{"formula": "In3AsSe3", "sg": "R3m, no. 160", "xc": "derived from a calculation of effective masses (r²SCAN on HSE06+D3's structure, without spin-orbit coupling)", "average in-plane electron effective mass (r2SCAN) [m₀]": 0.10}
{"formula": "GaSeBr", "sg": "P3m1, no. 156", "xc": "derived from a calculation of effective masses (r²SCAN on HSE06+D3's structure, without spin-orbit coupling)", "average in-plane electron effective mass (r2SCAN) [m₀]": 0.16}
{"formula": "α-HfNBr", "xc": "derived from a calculation of effective masses (r²SCAN on HSE06+D3's structure, without spin-orbit coupling)", "average in-plane electron effective mass (r2SCAN) [m₀]": 0.35}
{"formula": "ZrS2", "sg": "P-3m1, no. 164", "xc": "derived from a calculation of effective masses (r²SCAN on HSE06+D3's structure, without spin-orbit coupling)", "average in-plane electron effective mass (r2SCAN) [m₀]": 0.52}
{"formula": "TlOCl", "sg": "Pmmn, no. 59", "xc": "derived from a calculation of effective masses (r²SCAN on HSE06+D3's structure, without spin-orbit coupling)", "average in-plane electron effective mass (r2SCAN) [m₀]": 0.25}
{"formula": "3R-ZrCl2", "xc": "derived from a calculation of effective masses (r²SCAN on HSE06+D3's structure, without spin-orbit coupling)", "average in-plane electron effective mass (r2SCAN) [m₀]": 0.75}
{"formula": "InTeI", "sg": "Pnnm, no. 58", "xc": "derived from a calculation of effective masses (r²SCAN on HSE06+D3's structure, without spin-orbit coupling)", "average in-plane electron effective mass (r2SCAN) [m₀]": 0.20}
{"formula": "SnAsI", "sg": "R3m, no. 160", "xc": "derived from a calculation of effective masses (r²SCAN on HSE06+D3's structure, without spin-orbit coupling)", "average in-plane electron effective mass (r2SCAN) [m₀]": 0.31}
{"formula": "CsKO", "sg": "C2/m, no. 12", "xc": "DFT-r2SCAN", "average in-plane electron effective mass (r2SCAN) [m₀]": 0.42}
{"formula": "SbOBr", "sg": "P4/nmm", "xc": "DFT-r2SCAN", "average in-plane electron effective mass (r2SCAN) [m₀]": 0.26}